crystal & symmetry & functional & result & lab value \\
\hline
CoFe$_{3}$ & No. 51 & r²SCAN & magnetisation 2.49 T; spin polarisation at Fermi level -23 % & CoFe3 (phase not stated): saturation magnetisation = 2.504 T (298 K) \\
Cr$_{4}$MnTe$_{8}$Zn & No. 216 & r²SCAN+rVV10 & magnetisation 0.53 T & - \\
N$_{3}$NiO$_{9}$ & No. 46 & r²SCAN+U & magnetisation 0.057 T; spin polarisation at Fermi level 100 % & - \\
La4GaSbO & Cmcm & r²SCAN+rVV10 & magnetisation 0.087 T; spin polarisation at Fermi level 32 % & - \\